With PBEsol, we obtain for rhombohedral CoSnF₆(101̄0) surface (R3̄) (7.6 Å slab) a mean distance to the nearest neighbour of 1.936 Å, a distance between the film's outermost nuclei of 8.697 Å and a shortest distance between two atoms of 1.736 Å. With r²SCAN, we obtain for a V_C⁰ center in rhombohedral Y₈CN₃ (R3̄m) (48-site supercell) a mean outward shift of the defect site's first shell of neighbours of 0.067 Å and a largest shift of a host atom of 0.069 Å.